{"formula": "a-InGaZnO₄ cooled at a rate of 270 × 10¹² K/s", "case": "O atom (bonded to 3 Ga; 3.38 Å from the defect) at interstitial H (charge +1; as a hydroxyl; nearest metals Ga at 2.4 Å, Zn at 2.6 Å, Ga at 2.6 Å, In at 2.7 Å and In at 2.7 Å)", "xc": "HSE06 on r²SCAN geometries", "remark": "such values missed their lab check; a learned potential made the glass", "C_Q (e²qQ/h) of ¹⁷O [MHz]": 3.96}